Simulation summary

formula & space group & functional & remark & maximum on-site magnetic moment [μ_B] & volume magnetization μ$_{0M}$ [T] & magnitude of the spin polarization at the Fermi level [%] & E(lowest non-FM order) − E(FM) [meV per magnetic atom] \\
\hline
Rh3V2O10 & P21/c & r2SCAN meta-GGA & the magnetic order is undecided & 0.14 & 0.05 & 21 & 0.8 \\
La$_{2}$Yb$_{2}$Te$_{5}$ & Pmc2$_{1}$ & r2SCAN+rVV10 & the magnetic order is undecided & 0.06 & 0.00 & 30 & 0.0 \\